DFT results

## SeO$_2$ (P2$_1$2$_1$2$_1$)
the Bethe-Salpeter equation (on r2SCAN's bands) results
lowest singlet exciton binding energy from the Bethe–Salpeter equation: 1.233 eV
energy of the first bright exciton relative to the lowest singlet exciton: 106 meV
energy spacing from the lowest singlet exciton (S$_1$) to the first nondark one: 106 meV
total oscillator strength f$_{tot}$ of the first bright exciton: 2.58 per nm³
first bright exciton's oscillator strength in its most strongly absorbed polarisation: 7.7 per nm³
exciton singlet–triplet splitting: 492.2 meV

## KTl$_2$TaSe$_4$ (I-42m)
the Bethe-Salpeter equation (on r2SCAN's bands) results
lowest singlet exciton binding energy from the Bethe–Salpeter equation: 0.267 eV

## SrCaO$_2$ (R-3m), gap: G0W0
the Bethe-Salpeter equation (on r2SCAN's bands) results
lowest singlet exciton binding energy from the Bethe–Salpeter equation: 0.536 eV
energy of the first bright exciton relative to the lowest singlet exciton: 0.000 meV
total oscillator strength f$_{tot}$ of the first bright exciton: 0.83 per nm³
first bright exciton's oscillator strength in its most strongly absorbed polarisation: 1.2 per nm³
exciton singlet–triplet splitting: 55.6 meV

## Sr$_3$Ag$_2$O$_6$ (Pmmm)
the Bethe-Salpeter equation (on r2SCAN's bands) results
lowest singlet exciton binding energy from the Bethe–Salpeter equation: 1.056 eV
exciton singlet–triplet splitting: 341.8 meV